Q: What does ωB97M-V/SMD//B3LYP-D4 give for the reaction HF + Si(OH)₃(OGe(OH)₃) → Si(OH)₄ + GeF(OH)₃ in aqueous solution (1 mol dm⁻³ in pure water, undissociated forms, no explicit solvent) (remark: checked against only a few measurements; the continuum hydrates HF too weakly)?
A: The change in Gibbs energy on reaction at 25 °C is -26.5 kJ/mol and the reaction energy (electronic, no ZPE or thermal corrections) is -12.9 kJ/mol.

Task: estimate the ωB97M-V/SMD//B3LYP-D4 result for the transformation of NH₃ plus Si(OH)₂(GeH₃)₂ into Si(OH)₂(NH₂)(GeH₃) plus GeH₄ under aqueous conditions (1 mol dm⁻³ in pure water, undissociated forms, no explicit solvent) (remark: checked against only a few measurements).
Answer: change in Gibbs energy on reaction at 25 °C -64.0 kJ/mol and reaction energy (electronic, no ZPE or thermal corrections) -58.7 kJ/mol